Formula, Case, Functional, Remark, "E_TS − E_gas for permeation (TS: highest point of the easiest path through the glass, gas: free-gas reference state) [eV]", Energy barrier for diffusion along the easiest path through the glass (highest point minus lowest-energy site) [eV]
amorphous SiOₓ with x = 1.75 (modelled as Si40O70), "one He atom, at one cell's bottleneck, in a ring of 10 Si and 9 O atoms, centred 2.19 Å from the nearest atom of the undisturbed glass, closest contact He to O 2.36 Å", r2SCAN on r2SCAN+rVV10 geometries, not checked against measurements; the glass is a bond-switching model, 0.30, 0.31